First-principles data

When an In atom (bonded to 5 O and 1 H; to 6 O without the defect; 2.31 Å from the defect) at an O vacancy holding two H (charge +2; as one H on metal and a hydroxyl; the missing O was bonded to 4 In; nearest metals In at 1.9 Å, In at 2.4 Å, In at 2.5 Å, In at 2.9 Å and Zn at 3.5 Å) in amorphous In-Zn oxide (In:Zn = 2:1) is calculated with DFT-r2SCAN (remark: such values missed their lab check, which had only other elements; a learned potential made the glass), the ¹¹⁵In nuclear quadrupole coupling constant (C_Q) is 276 MHz and the asymmetry ηQ of the quadrupole coupling tensor is 0.49.
We ran LAK on r2SCAN geometries on an In atom (bonded to 6 O; 2.94 Å from the defect) at interstitial H (charge -1; as H on metal; nearest metals In at 1.8 Å, Zn at 1.9 Å, In at 2.8 Å, Zn at 2.9 Å and In at 2.9 Å) in In-Zn-O in the amorphous phase (In:Zn at. ratio 5:1) (remark: such values missed their lab check, which had only other elements; a learned potential made the glass; usually not the lowest form at this charge) and found that its ¹¹⁵In nuclear quadrupole coupling constant (C_Q) is 200 MHz.
We ran LAK on r2SCAN geometries on an In atom (bonded to 6 O; 3.20 Å from the defect) at interstitial H (charge -1; as H on metal; nearest metals In at 1.9 Å, Zn at 2.0 Å, In at 2.2 Å, In at 3.2 Å and In at 3.2 Å) in In-Zn-O in the amorphous phase (In:Zn at. ratio 1:2) (remark: such values missed their lab check, which had only other elements; a learned potential made the glass; usually not the lowest form at this charge; the sign means little, as η is near 1) and found that its ¹¹⁵In nuclear quadrupole coupling constant (C_Q) is 198 MHz.
We ran LAK on r2SCAN geometries on an In atom (bonded to 5 O; 2.55 Å from the defect) at an O vacancy holding one H (charge -1; as H on metal; the missing O was bonded to 3 In and 1 Ga; nearest metals In at 1.6 Å, Ga at 1.7 Å, In at 2.4 Å, In at 2.4 Å and Ga at 3.6 Å) in amorphous In-Ga oxide (In:Ga = 1:1) (remark: such values missed their lab check, which had only other elements; a learned potential made the glass; metals trap two of the electrons, and in HSE06 such forms are almost never as stable as charge +1) and found that its ¹¹⁵In nuclear quadrupole coupling constant (C_Q) is -188 MHz.
We ran DFT-r2SCAN on an In atom (neighbours O at 2.16, 2.19, 2.24, 2.24 and 2.29 Å; H at 1.89 Å; nearest metal In at 3.29 Å; 1.89 Å from the defect) at an O vacancy holding one H (charge +1; as H on metal; the missing O was bonded to 4 In; nearest metals In at 2.0 Å, In at 2.2 Å, In at 2.3 Å, In at 2.6 Å and In at 3.6 Å) in In-Ga-O in the amorphous phase (In:Ga at. ratio 2:1) (remark: such values missed their lab check, which had only other elements; a learned potential made the glass) and found that its ¹¹⁵In nuclear quadrupole coupling constant (C_Q) is 80 MHz and its asymmetry ηQ of the quadrupole coupling tensor is 0.36.
When an In atom (bonded to 5 O and 1 H; to 6 O without the defect; 2.02 Å from the defect) at an O vacancy with one H 3.6 Å away (charge -1; as H on metal; the missing O was bonded to 2 In and 1 Ga; the metals nearest to the vacant site are Zn at 1.5 Å, In at 1.9 Å, Zn at 2.1 Å, Zn at 2.6 Å and Ga at 3.0 Å) in a-InGaZnO₄ model prepared by cooling at 270 K/ps is calculated with DFT-r2SCAN (remark: such values missed their lab check, which had only other elements; a learned potential made the glass; metals trap two of the electrons, and in HSE06 such forms are almost never as stable as charge +1; includes a lasting rearrangement of the glass), the ¹¹⁵In nuclear quadrupole coupling constant (C_Q) is 190 MHz and the asymmetry ηQ of the quadrupole coupling tensor is 0.71.
When an In atom (bonded to 5 O at 2.09 to 2.19 Å) in amorphous In-Ga-Zn oxide (In:Ga:Zn = 5:1:6) (defect-free, quenched sample 5) is calculated with r2SCAN with semicore states (remark: such values missed their lab check, which had only other elements; a learned potential made the glass), the ¹¹⁵In nuclear quadrupole coupling constant (C_Q) is 159 MHz.
When an In atom (with a share of the trapped electrons; neighbours O at 2.18, 2.19, 2.20 and 2.30 Å; nearest metal In at 3.03 Å; 1.41 Å from the defect) at an O vacancy with one H 3.4 Å away (charge -1; as H on metal; the missing O was bonded to 1 In, 1 Ga and 2 Zn; the metals nearest to the vacant site are In at 1.4 Å, In at 2.1 Å, In at 2.1 Å, Zn at 3.0 Å and Ga at 3.4 Å) in amorphous In-Ga-Zn-O (In:Ga:Zn = 4:2:3) is calculated with DFT-r2SCAN (remark: such values missed their lab check, which had only other elements; a learned potential made the glass; metals trap two of the electrons, and in HSE06 such forms are almost never as stable as charge +1; the sign means little, as η is near 1), the ¹¹⁵In nuclear quadrupole coupling constant (C_Q) is -117 MHz and the asymmetry ηQ of the quadrupole coupling tensor is 0.96.
When an In atom (bonded to 7 O; to 6 O without the defect; 2.65 Å from the defect) at interstitial H (charge +1; as a hydroxyl; nearest metals In at 2.6 Å, In at 2.7 Å, In at 2.7 Å, Ga at 2.8 Å and In at 3.0 Å) in amorphous In-Ga-Zn-O (In:Ga:Zn = 3:2:1) is calculated with DFT-r2SCAN (remark: such values missed their lab check, which had only other elements; a learned potential made the glass; the sign means little, as η is near 1), the ¹¹⁵In nuclear quadrupole coupling constant (C_Q) is 279 MHz and the asymmetry ηQ of the quadrupole coupling tensor is 0.93.
We ran LAK on r2SCAN geometries on an In atom (bonded to 5 O and 1 H; to 5 O without the defect; 2.18 Å from the defect) at an O vacancy with one H 2.5 Å away (charge -1; as H on metal; the missing O was bonded to 3 In; the metals nearest to the vacant site are In at 1.7 Å, In at 2.0 Å, In at 2.5 Å, In at 3.3 Å and In at 4.0 Å) in amorphous In₂O₃ (remark: such values missed their lab check, which had only other elements; a learned potential made the glass; it may ionize in a larger cell; metals trap two of the electrons, and in HSE06 such forms are almost never as stable as charge +1) and found that its ¹¹⁵In nuclear quadrupole coupling constant (C_Q) is -130 MHz.
We ran DFT-r2SCAN on an In atom (bonded to 6 O; 2.75 Å from the defect) at interstitial H (charge +1; as a hydroxyl; nearest metals In at 2.6 Å, In at 2.6 Å, In at 2.7 Å, In at 2.7 Å and In at 2.8 Å) in amorphous In-Ga-Zn-O (In:Ga:Zn = 5:1:3) (remark: such values missed their lab check, which had only other elements; a learned potential made the glass) and found that its ¹¹⁵In nuclear quadrupole coupling constant (C_Q) is -118 MHz and its asymmetry ηQ of the quadrupole coupling tensor is 0.86.
We ran DFT-r2SCAN on an In atom (with a share of the trapped electrons; neighbours O at 2.17, 2.19, 2.20 and 2.25 Å; nearest metal In at 2.94 Å; 1.91 Å from the defect) at an O vacancy holding one H (charge -1; as H on metal; the missing O was bonded to 2 In and 1 Ga; nearest metals In at 1.9 Å, In at 1.9 Å, Ga at 1.9 Å, In at 3.3 Å and Ga at 3.5 Å) in In-Ga-O in the amorphous phase (In:Ga at. ratio 1:2) (remark: such values missed their lab check, which had only other elements; a learned potential made the glass; metals trap two of the electrons, and in HSE06 such forms are almost never as stable as charge +1) and found that its ¹¹⁵In nuclear quadrupole coupling constant (C_Q) is 276 MHz and its asymmetry ηQ of the quadrupole coupling tensor is 0.47.
We ran DFT-r2SCAN on an In atom (bonded to 6 O; 3.81 Å from the defect) at an O vacancy (charge 0; the missing O was bonded to 1 In and 3 Zn; nearest metals Zn at 1.6 Å, Zn at 1.8 Å, Zn at 1.8 Å, In at 2.6 Å and Zn at 3.1 Å) in In-Zn-O in the amorphous phase (In:Zn at. ratio 1:3) (remark: such values missed their lab check, which had only other elements; a learned potential made the glass) and found that its ¹¹⁵In nuclear quadrupole coupling constant (C_Q) is 198 MHz and its asymmetry ηQ of the quadrupole coupling tensor is 0.44.
When an In atom (bonded to 5 O; 2.51 Å from the defect) (the lower in coupling of 2 such) at interstitial H (charge -1; as H on metal; nearest metals In at 1.9 Å, In at 2.5 Å, In at 2.5 Å, Zn at 2.5 Å and Ga at 2.7 Å) in amorphous In-Ga-Zn oxide (In:Ga:Zn = 2:1:3) is calculated with LAK on r2SCAN geometries (remark: such values missed their lab check, which had only other elements; a learned potential made the glass; usually not the lowest form at this charge; the sign means little, as η is near 1), the ¹¹⁵In nuclear quadrupole coupling constant (C_Q) is -104 MHz.
We ran LAK on r2SCAN geometries on an In atom (bonded to 5 O; 3.81 Å from the defect) at an O vacancy holding one H (charge -1; as H on metal; the missing O was bonded to 2 In and 1 Ga; nearest metals In at 1.6 Å, In at 2.1 Å, Ga at 2.4 Å, Zn at 3.6 Å and In at 3.9 Å) in amorphous In-Ga-Zn-O (In:Ga:Zn = 10:1:1) (remark: such values missed their lab check, which had only other elements; a learned potential made the glass; it may ionize in a larger cell; metals trap two of the electrons, and in HSE06 such forms are almost never as stable as charge +1) and found that its ¹¹⁵In nuclear quadrupole coupling constant (C_Q) is 235 MHz.
When an In atom (bonded to 5 O at 2.13 to 2.16 Å) in amorphous In-Ga-Zn-O (In:Ga:Zn = 2:1:2) (defect-free, quenched sample 6) is calculated with LAK on r2SCAN geometries (remark: such values missed their lab check, which had only other elements; a learned potential made the glass), the ¹¹⁵In nuclear quadrupole coupling constant (C_Q) is -181 MHz.
When an In atom (bonded to 6 O; 3.93 Å from the defect) at an O vacancy holding one H (charge -1; as H on metal; the missing O was bonded to 4 In; nearest metals In at 1.7 Å, In at 2.3 Å, In at 2.4 Å, In at 2.7 Å and In at 3.2 Å) in In-Ga-O in the amorphous phase (In:Ga at. ratio 3:1) is calculated with HSE06 on r2SCAN geometries (remark: such values missed their lab check, which had only other elements; a learned potential made the glass; it may ionize in a larger cell; metals trap two of the electrons, and in HSE06 such forms are almost never as stable as charge +1), the ¹¹⁵In nuclear quadrupole coupling constant (C_Q) is -142 MHz.
When an In atom (neighbours O at 2.14, 2.17, 2.23, 2.26 and 2.35 Å; H at 1.85 Å; nearest metal Zn at 3.11 Å; 1.85 Å from the defect) at interstitial H (charge -1; as H on metal; nearest metals In at 1.8 Å, In at 2.0 Å, Ga at 3.2 Å, Zn at 3.3 Å and Ga at 3.5 Å) in amorphous In-Ga-Zn oxide (In:Ga:Zn = 3:1:1) is calculated with LAK on r2SCAN geometries (remark: such values missed their lab check, which had only other elements; a learned potential made the glass; usually not the lowest form at this charge), the ¹¹⁵In nuclear quadrupole coupling constant (C_Q) is 129 MHz and the asymmetry ηQ of the quadrupole coupling tensor is 0.85.
We ran r2SCAN with semicore states on an In atom (bonded to 6 O at 2.06 to 2.39 Å) in amorphous In-Ga oxide (In:Ga = 1:5) (defect-free, quenched sample 4) (remark: such values missed their lab check, which had only other elements; a learned potential made the glass; the sign means little, as η is near 1) and found that its ¹¹⁵In nuclear quadrupole coupling constant (C_Q) is -213 MHz.
When an In atom (with a share of the trapped electrons; neighbours O at 2.07, 2.11 and 2.19 Å; nearest metal In at 2.75 Å; 4.09 Å from the defect) at interstitial H (charge -1; as a hydroxyl; nearest metals Zn at 2.5 Å, In at 2.6 Å, Zn at 2.9 Å, In at 2.9 Å and Zn at 3.4 Å) in amorphous In-Ga-Zn-O (In:Ga:Zn = 1:1:4) is calculated with DFT-r2SCAN (remark: such values missed their lab check, which had only other elements; a learned potential made the glass; metals trap two of the electrons, and in HSE06 such forms are almost never as stable as charge +1; includes a lasting rearrangement of the glass), the ¹¹⁵In nuclear quadrupole coupling constant (C_Q) is 239 MHz and the asymmetry ηQ of the quadrupole coupling tensor is 0.77.
When an In atom (bonded to 6 O; 3.54 Å from the defect) at interstitial H (charge -1; as H on metal; nearest metals Ga at 1.6 Å, In at 2.0 Å, In at 3.1 Å, In at 3.3 Å and In at 3.4 Å) in amorphous In-Ga-Zn-O (In:Ga:Zn = 4:1:1) is calculated with LAK on r2SCAN geometries (remark: such values missed their lab check, which had only other elements; a learned potential made the glass; usually not the lowest form at this charge; includes a lasting rearrangement of the glass), the ¹¹⁵In nuclear quadrupole coupling constant (C_Q) is 105 MHz.
When an In atom (bonded to 6 O at 2.08 to 2.47 Å) in amorphous In-Ga-Zn-O (In:Ga:Zn = 2:3:1) (defect-free, quenched sample 3) is calculated with r2SCAN with semicore states (remark: such values missed their lab check, which had only other elements; a learned potential made the glass), the ¹¹⁵In nuclear quadrupole coupling constant (C_Q) is -97 MHz.
When an In atom (bonded to 6 O; 3.89 Å from the defect) at an O vacancy holding two H (charge 0; as two H on metals; the missing O was bonded to 2 Ga and 1 Zn; nearest metals Zn at 1.7 Å, Ga at 1.9 Å, Ga at 2.1 Å, Ga at 3.1 Å and Zn at 3.3 Å) in amorphous In-Ga-Zn-O (In:Ga:Zn = 1:2:1) is calculated with HSE06 on r2SCAN geometries (remark: such values missed their lab check, which had only other elements; a learned potential made the glass; the sign means little, as η is near 1), the ¹¹⁵In nuclear quadrupole coupling constant (C_Q) is 208 MHz.
We ran LAK on r2SCAN geometries on an In atom (bonded to 5 O at 2.12 to 2.19 Å) in In-Zn-O in the amorphous phase (In:Zn at. ratio 1:1) (defect-free, quenched sample 7) (remark: such values missed their lab check, which had only other elements; a learned potential made the glass) and found that its ¹¹⁵In nuclear quadrupole coupling constant (C_Q) is 175 MHz.